First-principles data

Q: What does HSE give for gallium-site calcium adjacent to nitrogen-site phosphorus (Ca_Ga–P_N) in wurtzite GaN (remark: Ca_Ga–P_N(+5) can rearrange into a lower defect; Ca_Ga–P_N(+5) may not be converged; Ca_Ga–P_N can rearrange into a lower defect)?
A: The E_bind (Fermi energy at the valence band edge, positive means attraction) is 2.86 eV.

Task: estimate the HSE result for a substitutional phosphorus impurity adjacent to a substitutional sulfur impurity (P_C–S_C) in C (space group Fd3̄m, #227).
Answer: E_bind (Fermi energy at mid-gap, positive means attraction) -1.37 eV, E_bind (Fermi energy at the conduction band edge, positive means attraction) 2.19 eV and E_bind (neutral pair from neutral constituents, positive means attraction) 0.58 eV

Task: estimate the HSE result for zinc-site aluminum adjacent to a vacancy on the zinc sublattice (Al_Zn–V_Zn) in zinc-blende ZnSe.
Answer: E_bind (Fermi energy at mid-gap, positive means attraction) 0.85 eV, E_bind (Fermi energy at the conduction band edge, positive means attraction) 0.85 eV and E_bind (neutral pair from neutral constituents, positive means attraction) 2.37 eV

Q: What does HSE give for S on As's site next to Se on As's site in zinc-blende GaAs (space group F-43m)?
A: The E_bind (Fermi energy at the valence band edge, positive means attraction) is -0.28 eV and the E_bind (Fermi energy at mid-gap, positive means attraction) is -0.28 eV.

Q: What does HSE give for silicon-site beryllium adjacent to silicon-site gallium (Be_Si–Ga_Si) in 4H-SiC (space group P6₃mc, #186)?
A: The E_bind (Be_Si[0] + Ga_Si[0] → (Be_Si–Ga_Si)[0], positive means attraction) is 0.29 eV, the E_bind (Be_Si[0] + Ga_Si[-] → (Be_Si–Ga_Si)[-], positive means attraction) is 0.20 eV, the E_bind (Be_Si[-] + Ga_Si[-] → (Be_Si–Ga_Si)[2-], positive means attraction) is -0.35 eV and the E_bind (Be_Si[2-] + Ga_Si[-] → (Be_Si–Ga_Si)[3-], positive means attraction) is -0.98 eV.

Q: What does r²SCAN give for a substitutional gold impurity adjacent to a substitutional tellurium impurity (Au_Si–Te_Si) in diamond cubic Si?
A: The E_bind (Au_Si[-] + Te_Si[2+] → (Au_Si–Te_Si)[+], positive means attraction) is 1.53 eV, the E_bind (Au_Si[-] + Te_Si[+] → (Au_Si–Te_Si)[0], positive means attraction) is 1.64 eV and the E_bind (Au_Si[-] + Te_Si[0] → (Au_Si–Te_Si)[-], positive means attraction) is 1.61 eV.

Task: estimate the PBE0 result for lanthanum-site strontium adjacent to lanthanum-site strontium (Sr_La–Sr_La) in A-type La₂O₃.
Answer: E_bind (Sr_La[-] + Sr_La[-] → (Sr_La–Sr_La)[2-], positive means attraction) -0.09 eV

Q: What does HSE give for hafnium-site aluminum adjacent to hafnium-site strontium (Al_Hf–Sr_Hf) in ordered Hf₀.₅Zr₀.₅O₂ (space group Pc, #7) (an ordered alloy)?
A: The E_bind (Al_Hf[-] + Sr_Hf[2-] → (Al_Hf–Sr_Hf)[3-], positive means attraction) is 0.12 eV.

Q: What does r²SCAN give for gallium-site hafnium adjacent to gallium-site tin (Hf_Ga–Sn_Ga) in β-Ga₂O₃ (space group C2/m, #12)?
A: The E_bind (Hf_Ga[+] + Sn_Ga[+] → (Hf_Ga–Sn_Ga)[2+], positive means attraction) is -0.42 eV.

Task: estimate the HSE result for hafnium-site barium adjacent to hafnium-site tantalum (Ba_Hf–Ta_Hf) in monoclinic HfO₂ (space group P2₁/c, #14) (remark: the host may rearrange around Ba_Hf–Ta_Hf(+2); a lower state of Ba_Hf–Ta_Hf(+2) may be missing; the host may rearrange around Ba_Hf(+1); a lower state of Ba_Hf(+1) may be missing).
Answer: E_bind (Ba_Hf[+] + Ta_Hf[+] → (Ba_Hf–Ta_Hf)[2+], positive means attraction) 0.10 eV

Q: What does HSE give for Zn on Cu's site next to a vacancy of Cu in Cu2O (space group Pn-3m) (remark: the host may rearrange around v_Cu(0))?
A: The E_bind (Fermi energy at the valence band edge, positive means attraction) is 1.21 eV and the E_bind (neutral pair from neutral constituents, positive means attraction) is 2.59 eV.

Q: What does HSE give for an arsenic antisite on the boron site adjacent to arsenic-site carbon (As_B–C_As) in cubic BAs (remark: As_B–C_As(0) can rearrange into a lower defect; As_B–C_As can rearrange into a lower defect)?
A: The E_bind (neutral pair from neutral constituents, positive means attraction) is 2.88 eV.